Computed values

We ran r2SCAN meta-GGA on Ba2Sr2Se3Te (space group Pmmm, No. 47) (+1% (001) biaxial strain) and found that its hole mass (harmonic mean over directions) is 0.513 m_e, its energy relative to the unstrained cell is 1.579 meV/atom and its mean in-plane stress, positive in tension is 0.738 GPa.

We ran DFT (PBEsol) on layered perovskite Sr2RuO4 (space group I4/mmm) (at 10 GPa) and found that its density of states within about 0.2 eV of the Fermi level is 0.434 states/eV per atom.

We ran SG4 on HgBe2Te3 (space group Imm2) and found that its formation energy is -0.2 eV/atom.

When In4BSb2As3 (space group R3m) is calculated with PET-OMAD-S (machine-learned potential), the volume is 28 Å³/atom.